Computed values

When the point defect Bi_P in GaAl₃P₄ (space group P-43m, no. 215) (an ordered alloy) is calculated with hybrid DFT (HSE06) (remark: spin-orbit coupling matters here, and is left out), the ε(+1/0) − E_v is 0.19 eV and the E_c − ε(+1/0) is 2.12 eV.
We ran DFT (r2SCAN) on a single Ca interstitial in amorphous SiOₓ, x = 1.5 (mean over cells' lowest sites) (remark: not checked against measurements; the glass is a bond-switching model; charge or spin leaves the guest in some cells) and found that its ε(+1/0) − E_v is 1.82 eV.
We ran hybrid DFT (HSE06) on H on O's site in Pb2ZrTiO6 (space group R3m) (on the 9b site with 1 Ti + 1 Zr neighbours at a mean 2.05 Å) (remark: the host's gap is unsure; this method missed its lab check) and found that its ε(+1/0) − E_v is 3.06 eV and its E_c − ε(+1/0) is 0.87 eV.
We ran r²SCAN+rVV10 on interstitial Co inside the layer in free-standing monolayer 2H-WSe2 (remark: the same atoms are lower as another defect; such values missed their lab check) and found that its ε(+1/0) − E_v is -0.09 eV, its E_c − ε(+1/0) is 1.79 eV, its ε(+1/0) vs. vacuum is -5.43 eV, its ε(0/-1) − E_v is 1.04 eV, its E_c − ε(0/-1) is 0.66 eV and its ε(0/-1) vs. vacuum is -4.31 eV.
We ran hybrid DFT (HSE06) on nitrogen substituting for oxygen in amorphous gallium zinc oxide with Ga:Zn = 5:1 (at an O site originally bonded to Ga at 1.85 Å, Ga at 1.85 Å, Ga at 1.89 Å) (remark: a learned potential made the glass; not checked against measurements, and a related check on crystals missed; one site in one model) and found that its ε(+1/-1) − E_v is 2.26 eV.
We ran r²SCAN+rVV10 + spin-orbit coupling on the S-vacancy defect in suspended monolayer SnS with the puckered, black-phosphorus-like structure (remark: an unsure charge correction; such values missed their lab check) and found that its ε(+2/+1) − E_v is 0.41 eV, its E_c − ε(+2/+1) is 1.38 eV, its ε(+2/+1) vs. vacuum is -4.55 eV, its ε(-1/-2) − E_v is 1.75 eV, its E_c − ε(-1/-2) is 0.03 eV and its ε(-1/-2) vs. vacuum is -3.21 eV.
We ran hybrid DFT (HSE06) on the point defect Cuᵢ in HfO₂ (space group Pca2₁, no. 29) (remark: a lower state may be missing; the carriers may be the host's own; less sure for a partly filled d or f shell; the host's gap may be too narrow; this method missed its lab check) and found that its ε(+2/+1) − E_v is 2.06 eV, its E_c − ε(+2/+1) is 4.01 eV, its ε(+1/-1) − E_v is 4.77 eV and its E_c − ε(+1/-1) is 1.30 eV.
When free-standing 2H-MoS₂ monolayer containing Ta_Mo beside V_S is calculated with r²SCAN+rVV10 + spin-orbit coupling (remark: such values missed their lab check), the ε(+1/0) − E_v is -0.29 eV, the E_c − ε(+1/0) is 2.02 eV, the ε(+1/0) vs. vacuum is -6.41 eV, the ε(0/-1) − E_v is 0.61 eV, the E_c − ε(0/-1) is 1.12 eV and the ε(0/-1) vs. vacuum is -5.52 eV.
We ran HISS on the point defect Pb_Si in alpha-quartz SiO₂ (space group P3₂21, no. 154) (net spin 0 μB at charge 0 and 1 μB at charge -1) (remark: this method missed its lab check) and found that its ε(0/-1) − E_v is 5.60 eV and its E_c − ε(0/-1) is 3.38 eV.
We ran hybrid DFT (HSE06) on the point defect As_Se in α-GeSe (space group Pnma, no. 62) (remark: may be too deep; not checked against measurements) and found that its ε(0/-1) − E_v is 0.16 eV and its E_c − ε(0/-1) is 1.21 eV.
When an added Mg atom in a-Al₂O₃ (mean over cells' lowest sites) is calculated with DFT (r2SCAN) (remark: not checked against measurements; a learned potential made the glass; charge or spin leaves the guest in some cells; a charge between them is left out, as it didn't stay on the guest), the ε(+2/0) − E_v is 3.53 eV.
We ran DD-RSH-CAM + a hydrogenic model with r²SCAN's band mass on the point defect Cl_C in 3C-SiC (space group F-43m, no. 216) and found that its ε(+1/0) − E_v is 2.40 eV and its E_c − ε(+1/0) is 0.04 eV.
When N on O's site next to interstitial H in rutile GeO2 (space group P42/mnm) (in its lowest form at each charge) is calculated with DD-r²SCAN (remark: not checked against measurements), the ε(+1/0) − E_v is 1.05 eV, the linear pressure coefficient of ε(+1/0) − E_VBM is -10 meV/GPa and the pressure coefficient of the (+1/0) transition level relative to the conduction band, as depth below the CBM is 62 meV/GPa.
We ran HISS on Os on Si's site in β-Si3N4 (space group P63/m) (net spin 1 μB at charge -1 and 0 μB at charge -2, in a metastable form at charge -1) (remark: one charge is never the lowest (negative U); the spin is unsure; this method missed its lab check) and found that its ε(-1/-2) − E_v is 2.41 eV and its E_c − ε(-1/-2) is 4.22 eV.
When the point defect Arᵢ in ferroelectric orthorhombic ZrO₂ is calculated with r²SCAN with HSE06 band edges (remark: the carriers may be the host's own; a lower state may be missing; the host's gap may be too narrow; the carriers probably lie mostly on the host's atoms; the guest may have taken a host atom's site), the ε(+2/0) − E_v is 1.67 eV and the E_c − ε(+2/0) is 3.83 eV.
When the point defect S_O in rutile TiO₂ (space group P4₂/mnm, no. 136) is calculated with r²SCAN with HSE06 band edges (remark: a charge may not be stable; an unsure finite-size correction; the host's gap is unsure), the ε(+6/0) − E_v is 2.15 eV and the E_c − ε(+6/0) is 1.23 eV.
We ran G0W0 from r²SCAN + r²SCAN relaxation energies on the point defect Mo_Si in HfSiO₄ (space group I4₁/amd, no. 141) (remark: less sure for a partly filled d or f shell; the host's gap may be too narrow; not converged with the cell's size; not checked against measurements) and found that its ε(+2/+1) − E_v is 3.19 eV.
When the point defect Agᵢ in InAl₇N₈ (space group Cm, no. 8) (an ordered alloy) is calculated with hybrid DFT (HSE06) (remark: a lower state may be missing; less sure for a partly filled d or f shell; a charge may not be stable; the host's gap may be too narrow; this method missed its lab check), the ε(+2/+1) − E_v is 0.28 eV, the E_c − ε(+2/+1) is 4.27 eV, the ε(+1/-1) − E_v is 4.47 eV and the E_c − ε(+1/-1) is 0.08 eV.
When nitrogen substituting for oxygen in amorphous indium zinc oxide with In:Zn = 1:2 (at an O site originally bonded to Zn at 1.86 Å, Zn at 1.90 Å, Zn at 1.90 Å) is calculated with DFT (r2SCAN) (remark: a learned potential made the glass; not checked against measurements, and a related check on crystals missed; one site in one model), the ε(+1/-1) − E_v is 0.88 eV.
When interstitial B in beta-MoSi2 (space group P6222) is calculated with hybrid DFT (HSE06) (remark: an unsure finite-size correction; a lower state may be missing; a charge may not be stable; this method missed its lab check), the ε(+3/+2) − E_v is 0.32 eV, the E_c − ε(+3/+2) is 0.22 eV, the ε(+2/+1) − E_v is 0.37 eV, the E_c − ε(+2/+1) is 0.16 eV, the ε(+1/-1) − E_v is 0.47 eV and the E_c − ε(+1/-1) is 0.07 eV.
We ran r²SCAN+rVV10 on substitutional C on the Se site in a freestanding pentagonal PdSe₂ monolayer (remark: such values missed their lab check) and found that its ε(0/-1) − E_v is 1.73 eV, its E_c − ε(0/-1) is -0.12 eV and its ε(0/-1) vs. vacuum is -3.88 eV.
We ran DD-RSH-CAM on the point defect La_Al in YAG (Y₃Al₅O₁₂) (on the 16a site with 6 O neighbours at a mean 1.92 Å) (remark: less sure for a partly filled d or f shell; the host's gap may be too wide; the carriers may be the host's own) and found that its ε(+1/0) − E_v is 1.58 eV and its E_c − ε(+1/0) is 6.51 eV.
When the point defect Wᵢ in A-La₂O₃ is calculated with hybrid DFT (HSE06) (remark: a lower state may be missing; spin-orbit coupling matters here, and is left out; less sure for a partly filled d or f shell; r2SCAN misplaces the host's 4f levels; an unsure finite-size correction; the host's gap may be too narrow; this method missed its lab check), the ε(+6/+4) − E_v is 2.42 eV and the E_c − ε(+6/+4) is 2.85 eV.
When Fe on Ge's site in zinc-blende GeSi (space group F-43m) is calculated with G0W0 from r²SCAN + r²SCAN relaxation energies (remark: less sure for a partly filled d or f shell; not converged with the cell's size; not checked against measurements), the ε(0/-1) − E_v is 0.83 eV.